DFT (PBEsol) gives the magnesium cadmium oxide MgCdO₂ in #59 an electron effective mass m* of 0.21 m₀.
HISS+SOC predicts that GaAl₃P₃As in #160 (lattice parameters set to GaAl₃P₃Sb values) has an electron effective mass m* of 0.33 m₀.
DFT (LDA) predicts that the magnesium tin bromide MgSn₂Br₆ in #12 has an electron effective mass m* of 0.48 m₀.
GLLB-SC gives NiAs-type magnesium telluride in #194 (under uniaxial strain of +1% in the [11̄00] direction, other dimensions fixed) an electron effective mass m* of 0.32 m₀.
HSE06+D3 gives SiH8 in I-4m2 (at 2 GPa) (remark: doubtful) an electron effective mass m* of 0.67 m₀.
DFT (r2SCAN) predicts that the barium cadmium oxide Ba₂CdO₃ in #139 has an electron effective mass m* of 0.41 m₀.
DFT (PBEsol) predicts that Sr₄Si₃O₁₀ in #139 has an electron effective mass m* of 0.45 m₀.
hybrid DFT (HSE06) gives the strontium tin chloride Sr₂SnCl₈ in #12 an electron effective mass m* of 0.69 m₀.
r2SCAN+D3(BJ) gives TiSn₄S₄Se₆ in #156 (remark: doubtful) an electron effective mass m* of 0.40 m₀.
DFT (r2SCAN) gives LiHfPtGa in F-43m an electron effective mass m* of 1.73 m₀.
DFT (PBEsol) predicts that MgCu₂SiSSe₃ in #8 ((001) in-plane biaxial strain of -1.6%) has an electron effective mass m* of 0.15 m₀.
DFT (PBEsol) predicts that the potassium cesium iodide KCs₃I₄ in #65 has an electron effective mass m* of 0.34 m₀.
DFT (r2SCAN) predicts that C18H8N4O2 in C2/m (at 2 GPa) (remark: doubtful) has an electron effective mass m* of 1.30 m₀.
DFT (r2SCAN) predicts that MgSbTe₂I in #12 (remark: doubtful) has an electron effective mass m* of 0.30 m₀.
DFT (r2SCAN) gives alpha-quartz SiO2 in P3221 an electron effective mass m* of 0.50 m₀. In the lab, SiO2 (amorphous) shows an electron mass of 0.5 m_e (film, tunnelling effective mass, thermally grown thin oxide, Fowler-Nordheim tunnelling).
DFT (PBEsol) predicts that the scandium copper silver oxide Sc₂CuAgO₄ in #187 has an electron effective mass m* of 0.77 m₀.